[r2SCAN+rVV10 shifted to the HSE06 gap] monoclinic BaAs₂ (space group Pc): calculated absorption threshold measured from the band-gap energy = 0.12 eV, direct absorption edge (α = 10 μm⁻¹) = 1.50 eV, 589 nm absorption coefficient due to k-conserving transitions = 23 per μm, η_max of an ideal 0.5 μm thick solar cell (direct transitions only) = 24.7 %
[r2SCAN+rVV10 shifted to the HSE06 gap] Sr2AgP (space group R-3m): calculated absorption threshold measured from the band-gap energy = 0.26 eV, direct absorption edge (α = 10 μm⁻¹) = 1.75 eV, 589 nm absorption coefficient due to k-conserving transitions = 24 per μm, η_max of an ideal 0.5 μm thick solar cell (direct transitions only) = 25.1 %
[r2SCAN shifted to the HSE06 gap] tetragonal YAgS₂ (space group I4₁md): calculated absorption threshold measured from the band-gap energy = 1.35 eV, direct absorption edge (α = 10 μm⁻¹) = 3.57 eV, 589 nm absorption coefficient due to k-conserving transitions = 0.00 per μm, η_max of an ideal 0.5 μm thick solar cell (direct transitions only) = 1.3 %
[r2SCAN+rVV10 shifted to the HSE06 gap] In2Se5 (space group C2/m): calculated absorption threshold measured from the band-gap energy = 0.38 eV, direct absorption edge (α = 10 μm⁻¹) = 2.32 eV, 589 nm absorption coefficient due to k-conserving transitions = 2.2 per μm, η_max of an ideal 0.5 μm thick solar cell (direct transitions only) = 19.3 %
[r2SCAN+rVV10 shifted to the HSE06 gap] monoclinic CsTl₂SF (space group P2₁/m): calculated absorption threshold measured from the band-gap energy = 0.45 eV, direct absorption edge (α = 10 μm⁻¹) = 2.58 eV, 589 nm absorption coefficient due to k-conserving transitions = 2.1 per μm, η_max of an ideal 0.5 μm thick solar cell (direct transitions only) = 16.2 %
[r2SCAN+rVV10 shifted to the HSE06 gap] rhombohedral Cs₄SmTb₃Se₈ (space group R-3m) (remark: 4f levels left out): calculated absorption threshold measured from the band-gap energy = 0.64 eV, direct absorption edge (α = 10 μm⁻¹) = 3.30 eV, 589 nm absorption coefficient due to k-conserving transitions = 0.00 per μm, η_max of an ideal 0.5 μm thick solar cell (direct transitions only) = 2.4 %
[r2SCAN shifted to the HSE06 gap+SOC] rhombohedral K₂PbGeBr₆ (space group R3): calculated absorption threshold measured from the band-gap energy = 0.10 eV, direct absorption edge (α = 10 μm⁻¹) = 2.69 eV, 589 nm absorption coefficient due to k-conserving transitions = 2.5 per μm, η_max of an ideal 0.5 μm thick solar cell (direct transitions only) = 25.1 %
[r2SCAN+U+rVV10 shifted to the HSE06 gap] LiSrMnCl6 (space group C2): calculated absorption threshold measured from the band-gap energy = 0.12 eV, direct absorption edge (α = 10 μm⁻¹) = 2.61 eV, 589 nm absorption coefficient due to k-conserving transitions = 3.0 per μm, η_max of an ideal 0.5 μm thick solar cell (direct transitions only) = 19.1 %
[r2SCAN+rVV10 shifted to the HSE06 gap] triclinic ZnInGaTeSe₃ (space group P1): calculated absorption threshold measured from the band-gap energy = 0.15 eV, direct absorption edge (α = 10 μm⁻¹) = 2.95 eV, 589 nm absorption coefficient due to k-conserving transitions = 0.83 per μm, η_max of an ideal 0.5 μm thick solar cell (direct transitions only) = 19.3 %
[r2SCAN+rVV10 shifted to the HSE06 gap] monoclinic indium sesquiselenide (space group C2/m): calculated absorption threshold measured from the band-gap energy = 0.18 eV, direct absorption edge (α = 10 μm⁻¹) = 2.12 eV, 589 nm absorption coefficient due to k-conserving transitions = 9.3 per μm, η_max of an ideal 0.5 μm thick solar cell (direct transitions only) = 23.4 %
[r2SCAN shifted to the HSE06 gap] monoclinic K₂NpPuN₄ (space group P2/m): calculated absorption threshold measured from the band-gap energy = 0.11 eV, direct absorption edge (α = 10 μm⁻¹) = 1.63 eV, 589 nm absorption coefficient due to k-conserving transitions = 15 per μm, η_max of an ideal 0.5 μm thick solar cell (direct transitions only) = 29.8 %
[r2SCAN+rVV10 shifted to the HSE06 gap] rhombohedral KGdPo₂ (space group R-3m): calculated absorption threshold measured from the band-gap energy = 0.33 eV, direct absorption edge (α = 10 μm⁻¹) = 2.52 eV, 589 nm absorption coefficient due to k-conserving transitions = 2.5 per μm, η_max of an ideal 0.5 μm thick solar cell (direct transitions only) = 22.0 %
[r2SCAN+rVV10 shifted to the HSE06 gap] triclinic AuPS₄ (space group P-1): calculated absorption threshold measured from the band-gap energy = 0.50 eV, direct absorption edge (α = 10 μm⁻¹) = 2.92 eV, 589 nm absorption coefficient due to k-conserving transitions = 0.00 per μm, η_max of an ideal 0.5 μm thick solar cell (direct transitions only) = 11.3 %
[r2SCAN+rVV10 shifted to the HSE06 gap] hexagonal BaAgSb (space group P6₃/mmc): calculated absorption threshold measured from the band-gap energy = 0.64 eV, direct absorption edge (α = 10 μm⁻¹) = 1.93 eV, 589 nm absorption coefficient due to k-conserving transitions = 25 per μm, η_max of an ideal 0.5 μm thick solar cell (direct transitions only) = 9.0 %
[r2SCAN+rVV10 shifted to the HSE06 gap] monoclinic K₃Pr₂ErTe₆ (space group C2/m) (remark: 4f levels left out): calculated absorption threshold measured from the band-gap energy = 0.81 eV, direct absorption edge (α = 10 μm⁻¹) = 2.80 eV, 589 nm absorption coefficient due to k-conserving transitions = 0.00 per μm, η_max of an ideal 0.5 μm thick solar cell (direct transitions only) = 6.1 %
[r2SCAN+rVV10 shifted to the HSE06 gap] monoclinic Sr₃Ge₂As₄ (space group C2/c): calculated absorption threshold measured from the band-gap energy = 0.45 eV, direct absorption edge (α = 10 μm⁻¹) = 1.97 eV, 589 nm absorption coefficient due to k-conserving transitions = 17 per μm, η_max of an ideal 0.5 μm thick solar cell (direct transitions only) = 20.7 %
[r2SCAN shifted to the HSE06 gap] monoclinic SrMg₃GeN₄ (space group Cm): calculated absorption threshold measured from the band-gap energy = 0.32 eV, direct absorption edge (α = 10 μm⁻¹) = 3.50 eV, 589 nm absorption coefficient due to k-conserving transitions = 0.00 per μm, η_max of an ideal 0.5 μm thick solar cell (direct transitions only) = 8.8 %
[r2SCAN+rVV10 shifted to the HSE06 gap] monoclinic NaSrBiSe₃ (space group P2₁/m): calculated absorption threshold measured from the band-gap energy = 0.23 eV, direct absorption edge (α = 10 μm⁻¹) = 2.94 eV, 589 nm absorption coefficient due to k-conserving transitions = 0.00 per μm, η_max of an ideal 0.5 μm thick solar cell (direct transitions only) = 12.6 %
[r2SCAN shifted to the HSE06 gap] orthorhombic CaWON₂ (space group Pmc2₁): calculated absorption threshold measured from the band-gap energy = 0.20 eV, direct absorption edge (α = 10 μm⁻¹) = 3.09 eV, 589 nm absorption coefficient due to k-conserving transitions = 0.00 per μm, η_max of an ideal 0.5 μm thick solar cell (direct transitions only) = 8.9 %
[r2SCAN shifted to the HSE06 gap] rhombohedral Gd₃BiRu₄O₁₄ (space group R-3m): calculated absorption threshold measured from the band-gap energy = 0.15 eV, direct absorption edge (α = 10 μm⁻¹) = 1.70 eV, 589 nm absorption coefficient due to k-conserving transitions = 31 per μm, η_max of an ideal 0.5 μm thick solar cell (direct transitions only) = 26.6 %
[r2SCAN shifted to the HSE06 gap] monoclinic CsCr₅S₈ (space group C2/m): calculated absorption threshold measured from the band-gap energy = 0.17 eV, direct absorption edge (α = 10 μm⁻¹) = 2.48 eV, 589 nm absorption coefficient due to k-conserving transitions = 0.43 per μm, η_max of an ideal 0.5 μm thick solar cell (direct transitions only) = 18.0 %
[r2SCAN+rVV10 shifted to the HSE06 gap] triclinic C₁₀H₁₂Br₁₀S₈ (space group P-1): calculated absorption threshold measured from the band-gap energy = 0.28 eV, direct absorption edge (α = 10 μm⁻¹) = 2.74 eV, 589 nm absorption coefficient due to k-conserving transitions = 0.00 per μm, η_max of an ideal 0.5 μm thick solar cell (direct transitions only) = 15.2 %
[r2SCAN+U shifted to the HSE06 gap] Sr2FeWO6 (space group P-1): calculated absorption threshold measured from the band-gap energy = 0.18 eV, direct absorption edge (α = 10 μm⁻¹) = 2.28 eV, 589 nm absorption coefficient due to k-conserving transitions = 0.12 per μm, η_max of an ideal 0.5 μm thick solar cell (direct transitions only) = 15.8 %
[r2SCAN+rVV10 shifted to the HSE06 gap] orthorhombic La₃YTe₆ (space group Pnnm): calculated absorption threshold measured from the band-gap energy = 0.59 eV, direct absorption edge (α = 10 μm⁻¹) = 2.19 eV, 589 nm absorption coefficient due to k-conserving transitions = 7.6 per μm, η_max of an ideal 0.5 μm thick solar cell (direct transitions only) = 9.5 %